TaN (P-6m2), WC-type structure, under a constant hydrostatic pressure of 4 GPa, in tension along [2-1-10], other stresses relaxed, stress and strain counted from the hydrostatic state | r2SCAN | distance between the Ta-N neighbours that the load stretches most (at 27.5% tensile strain) 2.421 Å